Simulation summary

Calculations on a-InGaZnO₄ with interstitial O (at a site where it rests at charge 0 as a peroxide ion, with O bonded to Ga at 1.88 Å, Zn at 1.98 Å, and O bonded to Zn at 2.02 Å, In at 2.45 Å, Fermi level at the conduction band minimum, against ½O2) with HSE06 (remark: a learned potential made the glass; not checked against measurements, and a related check on crystals missed; one site in one model; includes a lasting rearrangement of the glass) yield an E_f (q = -2) of -1.44 eV.